Task: estimate the harmonic transition-state theory on r2SCAN+rVV10//rev-vdW-DF2 result for SiF2CH3* dissociation into SiFCH3* and F* on the Si-terminated C49-TiSi2(021) surface (a < c < b) (remark: the same calculation in rev-vdW-DF2 missed its lab check on barriers).
Answer: log10 of the forward rate constant in s⁻¹ (200 °C) 2.9, log10 of the forward rate constant in s⁻¹ (300 °C) 4.6, log10 of the forward rate constant in s⁻¹ (400 °C) 5.8 and log10 of the backward rate constant in s⁻¹ (300 °C, per site at unit coverages) 5.6

Task: estimate the HSE06 on r2SCAN geometries result for an H atom (of a hydroxyl; nearest O at 0.973 and 2.82 Å; its O has Zn at 1.94 Å (which has 4 O), Zn at 2.07 Å (4 O), In at 2.38 Å (6 O)) at interstitial H (charge -1; as a hydroxyl; nearest metals In at 2.4 Å, Zn at 2.5 Å, Zn at 2.6 Å, Zn at 2.8 Å and Zn at 2.9 Å) in indium zinc oxide (amorphous, 1 In per 3 Zn) (remark: such values missed their lab check, which had only other elements; a learned potential made the glass; it may ionize in a larger cell; metals trap two of the electrons, and in HSE06 such forms are almost never as stable as charge +1; includes a lasting rearrangement of the glass).
Answer: quadrupole coupling C_Q of ²H 0.275 MHz and field-gradient asymmetry η 0.03